{"formula": "Sc6ZnBi2", "sg": "P-62m", "case": "(10-10) surface, 6.7 Å film", "xc": "SevenNet-l3i5 (machine-learned potential)", "surface energy σ [J/m2]": 0.65}
{"formula": "Ca₉In₄N", "sg": "No. 2", "case": "neutral calcium-site vacancy (V_{Ca}) (13-fold site), 28-atom simulation cell, with respect to the elemental phases", "xc": "HSE06", "remark": "doubtful: it includes the strain energy of another functional's geometry", "formation energy [eV]": 1.55}
{"formula": "KLi₂As", "sg": "No. 59", "case": "zinc dopant on a lithium site (Zn_{Li}), on 1 of 32 sublattice sites", "xc": "PBEsol", "substitution energy E_sub [eV]": 1.29}
{"formula": "Mo3Ga2B2", "sg": "Immm", "xc": "optPBE-vdW", "remark": "doubtful: it includes the strain energy of another functional's geometry", "E_mix (ref. Mo₃B₄ and Mo₃Ga₄, both Immm) [meV per atom]": 285.0}
{"formula": "Nb₃VSe₈", "sg": "No. 44", "xc": "r²SCAN+D3(BJ)", "remark": "doubtful", "average volume per atom [Å³ per atom]": 22.0}
{"formula": "Zr₃SnN", "sg": "No. 63", "case": "titanium dopant on a tin site (Ti_{Sn}), on 1 of 6 sublattice sites", "xc": "HSE06", "substitution energy E_sub [eV]": 1.68}
{"formula": "Cu₃AsS₄", "sg": "No. 215", "case": "indium dopant on a copper site (In_{Cu}), on 1 of 12 sublattice sites", "xc": "LDA", "remark": "doubtful: it includes the strain energy of another functional's geometry", "substitution energy E_sub [eV]": 0.03}
{"formula": "Ca₂Hg₂Zn₃S₇", "sg": "No. 8", "xc": "optB88-vdW", "calculated band-gap energy [eV]": 1.49}
{"formula": "Zr₂TiSe₆", "case": "neutral selenium-site vacancy (V_{Se}) in a sheet, supercell of 36 atoms", "xc": "HISS", "calculated widest band gap in the vicinity of the Fermi level [eV]": 1.487, "calculated energy separation between the highest filled and lowest empty states [eV]": 0.000}
{"formula": "MoFe₃Ir₁₂", "sg": "No. 123", "case": "nickel dopant on an iridium site (Ni_{Ir}) (site 4 of 5), with 8.33% nickel", "xc": "AM05", "remark": "not the ground state", "electronic density of states near the Fermi level (within about 0.4 eV) [states/eV per atom]": 1.124, "spin polarization near EF [%]": 8.67, "total spin moment ms of the cell [Bohr magnetons]": 9.452, "maximum local spin moment [Bohr magnetons]": 2.702}
{"formula": "B1 InSe", "case": "strontium dopant on an indium site (Sr_{In}), on 1 of 16 sublattice sites", "xc": "r²SCAN+SOC", "remark": "doubtful: it includes the strain energy of another functional's geometry", "substitution energy E_sub [eV]": -2.98}
{"formula": "Hf₅TiN₆", "sg": "No. 10", "case": "chlorine dopant on a nitrogen site (Cl_{N}) (site 4 of 4), on 1 of 12 sublattice sites", "xc": "optB88-vdW", "electronic density of states near the Fermi level (within about 0.4 eV) [states/eV per atom]": 0.338}
{"formula": "CsTlBr₂", "sg": "No. 166", "xc": "GW (G0W0 from r²SCAN)", "calculated widest band gap in the vicinity of the Fermi level [eV]": 5.037, "calculated energy separation between the highest filled and lowest empty states [eV]": 5.037}
{"formula": "FePSe", "sg": "No. 14", "xc": "SOGGA11-X", "calculated band-gap energy [eV]": 2.63}
{"formula": "Ca₆Ag₁₆N", "sg": "No. 229", "case": "hafnium dopant on a calcium site (Hf_{Ca}), on 1 of 12 sublattice sites", "xc": "r2SCAN", "electronic density of states near the Fermi level (within about 0.4 eV) [states/eV per atom]": 0.391}
{"formula": "NaLi₂AsO₄", "sg": "No. 31", "case": "chlorine dopant on an oxygen site (Cl_{O}) (site 2 of 3), on 1 of 16 sublattice sites", "xc": "PBEsol", "substitution energy E_sub [eV]": 2.84}
{"formula": "SnGe₂SeTe₂", "sg": "No. 8", "xc": "HSE06", "calculated band-gap energy [eV]": 0.45}
{"formula": "(101̄0)-oriented Ru₃CuAl₂ surface", "sg": "No. 164", "case": "10.9 Å slab", "xc": "HSE06", "calculated band-gap energy [eV]": 0.00}
{"formula": "LiCaGaN₂", "sg": "No. 14", "case": "cobalt dopant on a lithium site (Co_{Li}), with 25% cobalt", "xc": "r2SCAN", "a-axis length [angstrom]": 5.829, "lattice constant b [angstrom]": 6.904, "unit-cell edge length c [angstrom]": 5.883, "average distance from the dopant site to its 7 nearest neighbors [angstrom]": 2.329, "change in cell volume per atom [%]": 1.073}
{"formula": "HfVS₄", "sg": "No. 164", "case": "bismuth dopant on a hafnium site (Bi_{Hf}), on 1 of 6 sublattice sites", "xc": "r²SCAN+D3(BJ)", "substitution energy E_sub [eV]": 5.97}
{"formula": "Mg₂Sc₂MnS₆", "case": "(110)-cut slab, thickness t ≈ 10 Å (ordered-cell indices), Te substitution at the outermost S sites", "xc": "r2SCAN", "total magnetic moment per atom [μ_B/atom]": 0.45}
{"formula": "Ag₂CdSnS₂Se₂", "sg": "No. 42", "case": "oxygen dopant on a sulfur site (O_{S}), on 1 of 8 sublattice sites", "xc": "r2SCAN", "calculated energy separation between the highest filled and lowest empty states [eV]": 0.183}
{"formula": "(001)-oriented Lu₅Ir₂ surface", "sg": "No. 15", "case": "3.5 Å slab", "xc": "PBEsol", "electron work function [eV]": 2.84}
{"formula": "(110)-oriented Pd₅Au₄Bi surface", "sg": "No. 123", "case": "9.5 Å slab", "xc": "HISS", "calculated band-gap energy [eV]": 0.00}